Computed values

- LiAgAs2S4 [P1]: r2SCAN magnetization M 0.00 Bohr magnetons per atom
- LiBa2InS4 [C2]: r2SCAN magnetization M 0.00 Bohr magnetons per atom
- CsSe5Ta [P21, no. 4]: r²SCAN+rVV10 magnetization M 0.00 Bohr magnetons per atom
- PbAuF3 [I4/mmm]: HSE06 magnetization M 0.00 Bohr magnetons per atom
- alpha-quartz-type AsBO4: PBE magnetization M 0.00 Bohr magnetons per atom
- CoNNa [Cmcm, no. 63]: r2SCAN magnetization M 0.00 Bohr magnetons per atom
- F6RbTa [P312, no. 149]: PBE magnetization M 0.00 Bohr magnetons per atom
- Ca2RhNbO6 [P21/m]: r2SCAN magnetization M 0.00 Bohr magnetons per atom